Simulation summary

In2AgAsSe2 (001) (I-4m2, tetragonal) (half a plane of Ag termination above Se) was studied in r²SCAN+rVV10, where its outward relaxation of surface Ag atoms relative to the slab center equals -1.34 Å.
rock salt LaTe (111) (Fm-3m, cubic) (half a plane of La termination above Te) was studied in r²SCAN+rVV10, where its outward relaxation of surface La atoms relative to the slab center equals -0.46 Å.